formula, space group, system, method, remark, result
KY2BiO6, R3, at 8 GPa, evGW0@r²SCAN, -, computed energy gap 3.98 eV
ordered Sr2.5Ca0.5Ag2Zn, C2/m, -, PET-OMat-S (machine-learned potential), without LO-TO splitting, top zone-centre optical mode 147 cm^-1
HfSnPtSe6, R3, (0001) plane strained biaxially by +2.4%, vdW-DF3-opt2, -, total energy per atom referenced to zero strain 8.128 meV atom⁻¹; mean in-plane stress σ∥ (positive = tensile) 2.307 GPa
TaSe2, R-3m, under uniaxial strain of -2.25% in the [11-20] direction, DFT (LDA), without LO-TO splitting, top zone-centre optical mode 275 cm^-1
LaCu2Ga3, P6/mmm, -, MACE-MPA-0 (machine-learned potential), -, isotropic shear modulus μ (Hill approximation) 43.83 GPa; modulus of elasticity (Hill average) 111.6 GPa; elastic constant C11 128.3 GPa; elastic constant C12 49.53 GPa; elastic constant C13 57.58 GPa; elastic constant C33 156.4 GPa
CdEr3N, Pm-3m, -, MACE-MPA-0 (machine-learned potential), -, "speed of sound (longitudinal, polycrystalline) 4.133 km s⁻¹; transverse acoustic velocity vT in polycrystalline form 2.414 km s⁻¹; Debye temperature derived from elastic moduli 285.3 K"
Cs2Rb2OBr2, I4/mmm, -, r²SCAN+D3(BJ)-ATM, -, "orientationally averaged electronic relative permittivity εr,∞ 2.680; directionally averaged long-wavelength refractive index 1.637"
MgAg2GeSe4, I-4, -, DFT-PBEsol, -, harmonic mean of the directional hole effective masses 0.183 m₀